Calculated properties

TlAlF$_4$ (I4/mcm) was studied in r2SCAN meta-GGA, where its E$_f$ equals -3.3 eV per atom.